AgPtTeO6 (space group C2/c) was studied in r²SCAN, where its formation enthalpy equals -0.70 eV atom⁻¹.